Calculated properties

PBEsol ΔSCF on r²SCAN+rVV10 geometries gives an As atom (bonded to 3 H, and to Ga of the surface) of intact adsorbed AsH3 on clean (110)-oriented GaAs surface (coverage = 0.74/nm2) (remark: its lab check passed, but had no case like this) an As 3d5/2 relative binding energy (substrate line set to zero) of 2.22 eV. HSE06 ΔSCF on r²SCAN+rVV10 geometries gives a surface As atom (bonded to 3 In, and to Mo of the adsorbate; 0.4 Å below the adsorbate-free surface's top heavy atom) beside the adsorbed product of the step MoO2Cl2 → MoO2Cl* + Cl* on clean (110)-oriented InAs surface (coverage = 0.64/nm2) (remark: its lab check passed, but had no case like this; the product may have lower forms) an As 3d5/2 relative binding energy (substrate line set to zero) of 0.63 eV. PBEsol ΔSCF on r²SCAN+rVV10 geometries gives an As atom (bonded to 3 H, and to Ga of the surface) of intact adsorbed AsH3 on bare GaN(10-10) (coverage 1.01 per nm²) (remark: not checked against measurements) a shift in As 3d5/2 core ionisation energy relative to arsenic attached to 3 H in AsH3 gas of -0.48 eV.